When hexagonal BaAu$_{2}$ in P6/mmm is calculated with PBEsol, the stiffness matrix element C13 is 34.66 GPa, the stiffness matrix element C33 is 50.27 GPa, the stiffness matrix element C44 is 21.47 GPa, the Voigt-Reuss-Hill Poisson ratio ν$_{VRH}$ is 0.348, the longitudinal wave speed c$_{L}$ in a polycrystal is 2.678 km/s and the v$_{t}$ (polycrystal) is 1.291 km/s.
When monoclinic InGa$_{2}$Te$_{4}$ in Pm is calculated with MACE-MPA-0 (machine-learned potential) (remark: doubtful: it includes the strain energy of another functional's geometry), the formation energy from the elements is -0.27 eV atom⁻¹.
We ran r2SCAN on tetragonal NbPt$_{2}$Co in P4/mmm and found that its cell volume per atom is 14.4 Å^3/atom.
When monoclinic La$_{3}$Cu$_{2}$Ga$_{4}$ in C2/m is calculated with PBEsol, the formation energy from the elements is -0.53 eV atom⁻¹.
We ran r2SCAN on La4PdAg3 in Pmm2 and found that its cell volume per atom is 28.0 Å^3/atom.
We ran r2SCAN on orthorhombic Sc$_{2}$Zn$_{5}$Pb in Amm2 and found that its ρ is 7.162 g/cm³, its mean nearest-neighbour distance is 2.690 Å, its lattice parameter a is 4.231 Å, its lattice parameter b is 5.774 Å, its c is 11.85 Å and its average nearest-neighbor distance at the 12-coordinate Pb site is 3.047 Å.
We ran PET-OMat-S (machine-learned potential) on orthorhombic SrPdFeAs$_{2}$ in F222 and found that its cell volume per atom is 20.1 Å^3/atom.
When tetragonal Tl$_{2}$InBi$_{3}$ in P4/mmm is calculated with r2SCAN+D4, the cell volume per atom is 30.8 Å^3/atom.
We ran PBEsol on tetragonal Tl$_{2}$AsBi in I-42d and found that its cell volume per atom is 34.6 Å^3/atom.
When tetragonal SrBaSb in I4/mmm (lattice parameters set to SrCaSb values) is calculated with r2SCAN, the mean nearest-neighbour distance is 3.241 Å and the average nearest-neighbor distance at the 12-coordinate Ba site is 3.626 Å.
We ran HSE06 on K2TaNbO6 in Fm-3m (remark: doubtful: it includes the strain energy of another functional's geometry) and found that its formation energy from the elements is -2.70 eV atom⁻¹.
We ran PBEsol+DMFT on rhombohedral KRhS$_{2}$ in R3m and found that its calculated band gap is 1.50 eV.
When cubic YFe$_{4}$Cu$_{3}$O$_{12}$ in Im-3 (collinear uudd ordering) is calculated with AM05 (remark: doubtful), the energy relative to the FM-initialized state is 57.80 meV per Fe atom.
We ran r2SCAN+D3(BJ) on triclinic C$_{9}$H$_{5}$N in P-1 (under 1 GPa pressure) and found that its frequency of the lowest Γ-point optical mode (negative values denote imaginary frequencies) is 34.53 1/cm.
When trigonal ordered ZrS$_{0.2}$Se$_{1.8}$ in P3m1 (under 3 GPa pressure) is calculated with GFN1-xTB (tight binding) (remark: doubtful: it relaxed to a cell whose proportions differ from the given one's by over 8%), the cell volume per atom is 22.7 Å^3/atom.
When rhombohedral Y$_{3}$InTe$_{6}$ in R3m is calculated with rev-vdW-DF2, the cell volume per atom is 33.5 Å^3/atom.